According to PBEsol, Sr3Ga2O6 (space group R-3c) has an elastic constant C33 of 94.88 GPa, an elastic constant C44 of 18.94 GPa, a ν (Hill average) of 0.336, a polycrystalline longitudinal sound velocity of 4.686 km/s, a shear sound speed (polycrystalline) of 2.329 km/s and a Θ_D (elastic) of 313.7 K.

According to PBEsol, Cu2GaAlO4 (space group P-3m1) ((0001) in-plane biaxial strain of +1.6%) has a strain energy of 3.500 meV atom⁻¹.

At the PBEsol+SOC level, MnCr (space group P4/nmm) shows a N(E) within ~0.2 eV of E_F of 1.286 states/eV per atom.

According to PBEsol+DMFT, Ba2Cu2NiO2Se2 (space group I4/mmm) has a highest long-lived on-site d-electron moment in the paramagnetic (PM) phase of 1.345 μ_B and a highest instantaneous on-site magnetic moment of the d electrons of 1.522 μ_B.

At the r2SCAN level, α-Ga2O3 shows a calculated band-gap energy of 3.46 eV. In experiments on it, the band gap is 5.1 eV (α, corundum).

According to PBEsol, MgZrPt (space group P-62m) has an E_form of -0.73 eV atom⁻¹.

According to r2SCAN, Mg2SiS4 (space group P-3m1) has a volume per atom of 19.9 Å³/atom.

According to LDA, BaSr3SeTe3 (space group Amm2) (+2% (010) biaxial strain, out-of-plane dimension fixed) has a hole eff. mass (directional harmonic avg.) of 0.380 mₑ.